First-principles data

OFR2 run on Ir3TeS (space group R3) finished: density of states within about 0.4 eV of the Fermi level = 0.706 states/eV per atom
DFT (PBEsol) run on ZrPd14Au (space group P4/mmm), neutral Pd vacancy (site 3 of 5), 32-atom cell finished: density of states within about 0.4 eV of the Fermi level = 1.225 states/eV per atom
DFT (r2SCAN) run on FeSi (space group Pm-3m), Re substituting for Fe, 1 in 16 finished: density of states within about 0.4 eV of the Fermi level = 0.161 states/eV per atom
vdW-DF-C09 run on Pd2NiZn (space group P4/mmm) finished: density of states within about 0.4 eV of the Fermi level = 1.058 states/eV per atom
r2SCAN-L run on MgAg6Bi (space group P-6m2) finished: density of states within about 0.4 eV of the Fermi level = 0.336 states/eV per atom
DFT (PBEsol) run on MgRu6As4 (space group P-6m2), neutral Ru vacancy (11-fold site), 33 atoms per supercell finished: density of states within about 0.4 eV of the Fermi level = 0.694 states/eV per atom
optB86b-vdW run on Pd3NiSi4 (space group Pm) finished: density of states within about 0.4 eV of the Fermi level = 0.296 states/eV per atom
BEEF-vdW run on WAl4 (space group Cm), Ga-for-Al substitution (site 4 of 7), sublattice concentration 1/24 finished: density of states within about 0.4 eV of the Fermi level = 0.336 states/eV per atom
rVV10 run on Ta2Sn4Pt2PSe15 (space group Cm), close pair finished: density of states within about 0.4 eV of the Fermi level = 0.361 states/eV per atom
hybrid DFT (HSE06) run on TiMo2Al8 (space group Cm) finished: density of states within about 0.4 eV of the Fermi level = 0.299 states/eV per atom
hybrid DFT (HSE06) run on Ca3Cu2 (space group P4/mbm), Zn-for-Cu substitution, sublattice concentration 1/12 finished: density of states within about 0.4 eV of the Fermi level = 0.570 states/eV per atom
DFT-LDA run on Hf6InN (space group R-3) finished: density of states within about 0.4 eV of the Fermi level = 0.831 states/eV per atom
DFT (PBEsol) run on Sc3C2 (space group P-3m1), S-for-C substitution, sublattice concentration 1/14 finished: density of states within about 0.4 eV of the Fermi level = 0.492 states/eV per atom
DFT (PBEsol) run on PtNi2Al3 (space group Pmmm) finished: density of states within about 0.4 eV of the Fermi level = 0.416 states/eV per atom
hybrid DFT (HSE06) run on NbW3Mo8 (space group Cmmm) finished: density of states within about 0.4 eV of the Fermi level = 0.418 states/eV per atom, shear modulus (Hill average) = 139.7 GPa, Young's modulus (Hill average) = 361.0 GPa, Poisson's ratio (Hill average) = 0.292
hybrid DFT (HSE06) run on A-site-ordered perovskite CaMn3V4O12, Fe-for-vanadium substitution, sublattice concentration 1/8 (remark: doubtful: the run may have ended in a false, metastable or unconverged electronic or spin state) finished: density of states within about 0.4 eV of the Fermi level = 0.090 states/eV per atom, spin polarisation near the Fermi level = 99.89 %
DFT (PBEsol) run on Ti4CuGaN2 (space group P-6m2), neutral Cu interstitial, 32-atom cell finished: density of states within about 0.4 eV of the Fermi level = 0.573 states/eV per atom
DFT-LDA run on Hf2Pd3Ag (space group P4mm), neutral Ag vacancy, 24-atom cell finished: density of states within about 0.4 eV of the Fermi level = 0.488 states/eV per atom
DFT (PBEsol) run on IrAl3 (space group P63/mmc), Li substituting for Ir, 5.56% Li finished: density of states within about 0.4 eV of the Fermi level = 0.239 states/eV per atom
HSE03 run on Hf3Ge2 (space group P4/mbm), Co-for-Hf substitution (4-fold site), sublattice concentration 1/18 finished: density of states within about 0.4 eV of the Fermi level = 0.463 states/eV per atom, spin polarisation near the Fermi level = -0.05 %, net spin moment of the cell = 1.862 μB, largest spin moment on one atom = 2.082 μB
r2SCAN+SOC run on Sr2YS3 (space group P-3m1) finished: density of states within about 0.4 eV of the Fermi level = 0.254 states/eV per atom
DFT-LDA run on Ta4Nb2C3 (space group P3m1) finished: density of states within about 0.4 eV of the Fermi level = 0.362 states/eV per atom
r2SCAN+SOC run on AgCu4Zn8 (space group C2/m) finished: density of states within about 0.4 eV of the Fermi level = 0.197 states/eV per atom
DFT (PBEsol) run on La8PtAs3Te4 (space group R-3m), neutral Te vacancy (site 2 of 2), 32 atoms per supercell finished: density of states within about 0.4 eV of the Fermi level = 0.696 states/eV per atom